Q: What does r2SCAN+U, with Eu²⁺ and U = 5 eV give for K2Eu2OTe2 (space group I4/mmm)?
A: The position of the lowest unoccupied 4f level (r2SCAN+U) is 10.8 eV and the position of the highest occupied 4f level (r2SCAN+U) is 0.7 eV.

Task: estimate the r2SCAN+U, with Eu²⁺ and U = 5 eV result for EuInBS4 (space group I-4).
Answer: position of the lowest unoccupied 4f level (r2SCAN+U) 10.4 eV and position of the highest occupied 4f level (r2SCAN+U) 0.0 eV